Calculated properties

potassium sodium strontium chloride (KNaSrCl4) (Imma, #74) by r2SCAN+rVV10 => me* along b 0.45 m₀, effective electron mass in the a direction 0.48 m₀, electron effective mass along [001] 0.58 m₀
La3Pt4Cu2 (C2/m) by r2SCAN => average partial charge on lanthanum by Bader partitioning 1.67 e, average partial charge on platinum by Bader partitioning -1.17 e, average partial charge on copper by Bader partitioning -0.16 e
Sr5Ge2P6 (Pbam, #55) by HSE06 => theoretical smallest direct band-gap energy Eg,dir 0.41 eV, bandgap calculated with spin–orbit coupling (SOC) 0.30 eV, theoretical minimum direct band gap with spin-orbit coupling 0.40 eV
lithium manganese aluminum oxide (Li3MnAl2O6) (P-1, #2) by HSE06 => theoretical bandgap energy 3.6 eV